DFT results

crystal	space group	measured	method	remark	energy of formation [eV/atom]
LiNbO3-type MgTiO3	R3c	MgTiO3 (R-3): formation enthalpy -1576.2 kJ/mol	GGA-PBEsol	-	-3.00
GeP₃SbSiZn₂	P1	-	r²SCAN	-	-0.22
Pb₄SSe₄Sn	I4/m	-	DFT-LDA	doubtful: it includes the strain energy of another functional's geometry	-0.50
HfSeTe	F-43m	-	DFT-LDA	doubtful: it includes the strain energy of another functional's geometry	-1.00